{"formula": "zinc-blende indium phosphide", "case": "Be-Mg pair (BeIn–MgIn), charge 0, atom: P with 1 Be at 2.21 Å, 1 P at 2.26 Å and 2 In at 2.62 Å, 2.2 Å from the defect", "xc": "PBEsol ΔSCF on r2SCAN geometries", "remark": "such values missed their lab check, which had only other elements; one k-point can split like atoms by about 0.3 eV", "P 2p core-level binding energy shift from the defect-free crystal [eV]": 0.39}